According to r2SCAN, an In atom (bonded to 5 O and 1 H; to 5 O without the defect; 2.26 Å from the defect) at interstitial H (charge -1; as H on metal; nearest metals Zn at 1.6 Å, In at 2.3 Å, In at 2.6 Å, Zn at 3.7 Å and Ga at 3.7 Å) in amorphous In-Ga-Zn oxide (In:Ga:Zn = 3:1:1) (remark: not checked against measurements; a learned potential made the glass; usually not the lowest form at this charge; includes a lasting rearrangement of the glass; without the cell's charged background, about 0.2 eV higher per unit of positive charge; with the core hole its sign may differ) has an initial-state ΔBE(In 1s) vs. the In mean in the defect-free film of 0.52 eV and an initial-state In 1s core-level shift (CLS) from the same atom's binding energy in the pristine structure of 0.11 eV.

At the ωB97M-V//ωB97X-D3(BJ) level, the gas-phase dissociative ionization e⁻ + MgCpCl → MgCp⁺ + Cl + 2 e⁻ (remark: not checked against measurements) shows a 0 K thermochemical threshold energy of 11.42 eV.